Simulation summary

Crystal	Symmetry	Theory	Remark	Bulk modulus B [GPa]
Sc2AsPO8	Amm2, orthorhombic	r2SCAN meta-GGA	-	93
Fe7Ni2	P-3m1, trigonal	DFT (PBEsol)	-	200
Nb2MoGa2	P4/mbm, tetragonal	SevenNet-0 (machine-learned potential)	-	172
WRh8	I4/mmm, tetragonal	PET-OMAD-S (machine-learned potential)	-	281
LaZnSi	I4_1md, tetragonal	DFT (PBEsol)	-	83
WMo2Se3Te3	Cm	PET-OMat-S+D3(BJ) (machine-learned potential)	-	55
Ba2Rh2Zn	R-3m	MACE-MPA-0 (machine-learned potential)	-	23
Zr3In2Ga	P4/mmm, tetragonal	PET-OMAD-S (machine-learned potential)	-	102
PdIn2	Fm-3m, cubic	DFT (PBEsol)	-	91
MnRu5Al10	I4mm, tetragonal	PET-OMat-S (machine-learned potential)	-	162
AuIn2	I4/mcm, tetragonal	PET-OMat-S (machine-learned potential)	doubtful: it relaxed to a cell whose proportions differ from the given one's by over 8%	53
NiCu4Al5	P4/mmm, tetragonal	DFT (PBEsol)	-	140